First-principles data

Formula & Space group & System & Theory & Remark & Ea for diffusion at constant cv [eV] \\
\hline
hexagonal Ti3SiC2 & P63/mmc & Os diffusing by the vacancy mechanism, occupying the Si lattice site, associated with a missing Si atom & optB86b-vdW on r²SCAN geometries & the same calculation in r2SCAN missed its lab check & 0.70 \\
VN & P-6m2 & In migration by the vacancy mechanism, starting from In on N's site and a vacancy of N, whose lowest pair has In moved to V's site & PBEsol on r²SCAN geometries & the same calculation in r2SCAN missed its lab check; a structure wasn't relaxed in its final electronic state; an upper bound & 2.44 \\
TiC & Fm-3m & Li migration by the vacancy mechanism, on Ti's site, paired with a vacancy of Ti & r2SCAN meta-GGA & this method missed its lab check; a lower path may be missing & 3.41 \\
trigonal V2N & P-31m & Ta diffusing by the vacancy mechanism, occupying the V lattice site, associated with a missing V atom & RPBE on r²SCAN geometries & the same calculation in r2SCAN missed its lab check & 2.48 \\
IrSi & Pnma & Zr migration by the vacancy mechanism, on Ir's site, paired with a vacancy of Ir, axes b < a < c & RPBE on r²SCAN geometries & the same calculation in r2SCAN missed its lab check; may not be converged with the cell's size & 1.95 \\
cubic AlSc & Pm-3m & Sb diffusing by the vacancy mechanism, occupying the Al lattice site, associated with a missing Al atom & PBEsol on r²SCAN geometries & the same calculation in r2SCAN missed its lab check; the whole cell distorts, so it may depend on the cell's size; an upper bound & 2.21 \\
RuAl & Pm-3m & V migration by the vacancy mechanism, starting from V on Ru's site and a vacancy of Ru, whose lowest pair has V moved to Al's site & RPBE on r²SCAN geometries & the same calculation in r2SCAN missed its lab check; an upper bound & 1.51 \\
tetragonal Al3Nb & I4/mmm & Ge diffusing by the vacancy mechanism, occupying the Al lattice site, associated with a missing Al atom & PBEsol on r²SCAN geometries & the same calculation in r2SCAN missed its lab check & 0.68 \\
trigonal Ta2C & P-3m1 & vanadium diffusing by the vacancy mechanism, occupying the Ta lattice site, associated with a missing Ta atom & optB86b-vdW on r²SCAN geometries & the same calculation in r2SCAN missed its lab check & 3.02 \\
trigonal Al3Ni2 & P-3m1 & Ta diffusing by the vacancy mechanism, occupying the Al lattice site, associated with a missing Al atom & r2SCAN meta-GGA & this method missed its lab check & 0.64 \\
RhAl & Pm-3m & K migration by the vacancy mechanism, on Rh's site, paired with a vacancy of Rh & PBEsol on r²SCAN geometries & the same calculation in r2SCAN missed its lab check; may not be converged with the cell's size; an upper bound & 3.09 \\
orthorhombic Mo2C & Pbcn & Sc diffusing by the vacancy mechanism, replacing molybdenum, paired with a molybdenum vacancy, with a < c < b & r2SCAN meta-GGA & this method missed its lab check & 2.57 \\
cubic HfC & Fm-3m & Ge diffusing by the vacancy mechanism, occupying the Hf lattice site, associated with a missing Hf atom & optB86b-vdW on r²SCAN geometries & the same calculation in r2SCAN missed its lab check & 3.00 \\
cubic RuSi & Pm-3m & In diffusing by the vacancy mechanism, occupying the Ru lattice site, associated with a missing Ru atom & optB86b-vdW on r²SCAN geometries & the same calculation in r2SCAN missed its lab check; may not be converged with the cell's size & 2.88 \\
hexagonal MoP & P-6m2 & Fe diffusing by the vacancy mechanism, occupying the Mo lattice site, associated with a missing Mo atom & r2SCAN meta-GGA & this method missed its lab check & 3.75 \\
trigonal Nb2N & P-31m & Pt diffusing by the vacancy mechanism, occupying the Nb lattice site, associated with a missing Nb atom & optB86b-vdW on r²SCAN geometries & the same calculation in r2SCAN missed its lab check & 2.73 \\
RuTi & Pm-3m & Ta migration by the vacancy mechanism, on Ti's site, paired with a vacancy of Ti & PBEsol on r²SCAN geometries & the same calculation in r2SCAN missed its lab check & 3.24 \\
orthorhombic RhSi & Pnma & Mn diffusing by the vacancy mechanism, substitutional on the Rh site, paired with a Rh vacancy, b < a < c setting & optB86b-vdW on r²SCAN geometries & the same calculation in r2SCAN missed its lab check; an upper bound & 2.55 \\
cubic Ni3Si & Pm-3m & Sn diffusing by the vacancy mechanism, Sn substituting for Ni together with an Ni vacancy as the initial state, whose lowest-energy solute-vacancy complex places Sn on an Si site & r2SCAN meta-GGA & this method missed its lab check; an upper bound & 0.72 \\
orthorhombic NiSi & Pnma & Bi diffusing by the vacancy mechanism, substitutional on the Si site, paired with a Si vacancy, b < a < c setting & PBEsol on r²SCAN geometries & the same calculation in r2SCAN missed its lab check & 0.89 \\
cubic TiN & Fm-3m & Sb diffusing by the vacancy mechanism, occupying the Ti lattice site, associated with a missing Ti atom & PBEsol on r²SCAN geometries & the same calculation in r2SCAN missed its lab check & 3.47 \\
cubic AlNi & Pm-3m & Sc diffusing by the vacancy mechanism, occupying the Al lattice site, associated with a missing Al atom & optB86b-vdW on r²SCAN geometries & the same calculation in r2SCAN missed its lab check; an upper bound & 1.63 \\
tetragonal Al3Ru2 & I4/mmm & Li diffusing by the vacancy mechanism, occupying the Al lattice site, associated with a missing Al atom & r2SCAN meta-GGA & this method missed its lab check; an upper bound & 0.98 \\
cubic AlIr & Pm-3m & Mo diffusing by the vacancy mechanism, occupying the Al lattice site, associated with a missing Al atom & optB86b-vdW on r²SCAN geometries & the same calculation in r2SCAN missed its lab check & 3.14 \\